DFT results

* tetragonal In$_2$TeSe$_2$ in I4$_1$md, no. 109: r2SCAN and r2SCAN+rVV10 (remark: signs depend on the cell's orientation) electro-optical coefficient r33 -2.42 pm/V, electro-optical coefficient r51 -0.72 pm/V, electro-optical coefficient r13 0.39 pm/V
* norsethite BaMg(CO$_3$)$_2$ in R-3c, no. 167, conduction electrons: HSE06 + SOC absolute Seebeck coefficient S(T = 300 K) at doping level N = 1e+18 cm⁻³ -495 μV K⁻¹, absolute Seebeck coefficient S(T = 300 K) at doping level N = 1e+19 cm⁻³ -300 μV K⁻¹, absolute Seebeck coefficient S(T = 300 K) at doping level N = 1e+20 cm⁻³ -134 μV K⁻¹, absolute Seebeck coefficient S(T = 300 K) at doping level N = 1e+21 cm⁻³ -44 μV K⁻¹